InGa3N4 (P3m1)
functional: r2SCAN meta-GGA
remark: without LO-TO splitting
maximum zone-center phonon frequency (no LO-TO splitting): 724 1/cm

Mg₄S₃Te (Pm, No. 6), +2.25% strain along the [010] axis, no transverse cell relaxation
functional: PW91
orientationally averaged effective hole mass (harmonic average): 0.733 m_0

orthorhombic-I HfO₂ (Pbca, No. 61)
functional: HSE06@PBE
calculated bandgap energy: 5.86 eV
expt.: HfO2 (phase not stated): band gap = 5.5 eV

LaZn₂ (Imma, No. 74)
functional: r2SCAN meta-GGA
mean density of states in a window of roughly ±0.2 eV centred on E_F: 0.812 states/eV per atom

SnSi₃O₈ (P2/m, No. 10)
functional: DFT (PBEsol)
shortest Sn–neighbor distance in the first coordination shell: 1.989 Å
maximum first-shell Sn–neighbour separation r_max: 2.078 Å

ZnAl2HfO6 (P-3m1)
functional: r2SCAN+rVV10
calculated direct band gap: 1.499 eV

CaFe₂PbO₆ (P4/mmm, No. 123)
functional: PET-OMat-S (machine-learned potential)
bulk modulus B_0: 132 GPa

PtNi₃GeSi₃ (Pm, No. 6), -1.5% uniaxial strain parallel to [100]
functional: SevenNet-l3i5 (machine-learned potential)
average volume per atom: 13.3 A^3/atom